DFT results

## monoclinic HfO2 [P21/c], La on Hf's site next to interstitial H, net spin 1 μB at charge +1 and 0 μB at charge 0, in a metastable form at charge 0
HSE06 hybrid DFT results
ΔQ (+1/0): 3.57 amu^½ Å
max. atomic displacement, +1/0: 0.21 Å

## interstitial O near the interface of HfO2/SiO2 on Si(110), 0.7 Å into the amorphous SiO2 from interface 3, the second interface of SiO2 with HfO2, bonded to 1 Hf + 1 O at charge 0, bonded to 3 Hf at charge -2
HSE06 hybrid DFT results
remark: one site in one model; one charge is only metastable; a lower state of another sort isn't counted; this method missed its lab check; includes rebonding
ΔQ (0/-1): 6.2 amu^½ Å

## diamond cubic Si, Re_i center, N↑ − N↓ equivalent to 0 μB at q = +1 and 1 μB at q = 0
DD-r2SCAN results
ΔQ (+1/0): 0.45 amu^½ Å
max. atomic displacement, +1/0: 0.02 Å

## zinc-blende InP [F-43m], vacancy of In, net spin 2 μB at charge -1 and 1 μB at charge -2
DD-r2SCAN results
remark: the same atoms are lower as another defect; the spin is unsure
ΔQ (-1/-2): 4.58 amu^½ Å
max. atomic displacement, -1/-2: 0.41 Å

## interstitial H near the interface of SiO2 on Si(001) under 1.5% biaxial tension, 5.5 Å into the amorphous SiO2 from interface 1, bonded to 1 O at charge +1, bonded to 1 Si at charge -1
HSE06 hybrid DFT results
remark: one site in one model; this method missed its lab check; includes rebonding
ΔQ (+1/-1): 8.4 amu^½ Å

## beta-Si3N4, Fe_i center, N↑ − N↓ equivalent to 4 μB at q = +2 and 3 μB at q = +1
HISS results
ΔQ (+2/+1): 0.79 amu^½ Å
max. atomic displacement, +2/+1: 0.06 Å

## 4H-SiC [P63mc, hexagonal], H_i–P_Si, Si site with quasi-cubic stacking, spin magnetic moments of 0 μB in the +2 charge state and 1 μB in the +1 charge state, with the +1 state in a metastable atomic configuration
r2SCAN meta-GGA results
remark: one charge is never the lowest (negative U); it has rearranged away from the named sites; the pair isn't bound at some charges
ΔQ (+2/+1): 3.06 amu^½ Å
max. atomic displacement, +2/+1: 0.91 Å

## wurtzite GaN [P63mc, hexagonal], Pt_Ga center, N↑ − N↓ equivalent to 3 μB at q = 0 and 2 μB at q = -1
HSE06 hybrid DFT results
ΔQ (0/-1): 3.89 amu^½ Å
max. atomic displacement, 0/-1: 0.25 Å